Simulation summary

* K₂GaPb₆ (P-3m1): PBEsol with the coupling to phonons Sommerfeld coefficient γ 19.90 mJ/(mol K²)